First-principles data

crystal, symmetry, theory, calculated band gap [eV]
trigonal POF3, P-3m1, r²SCAN+rVV10, 6.78
cubic NaLaOsH6, F-43m, r2SCAN, 2.86
cubic Na2AgPb, F-43m, PBEsol, 0.00
orthorhombic Rb2AgNbTe4, Fddd, HSE06, 1.81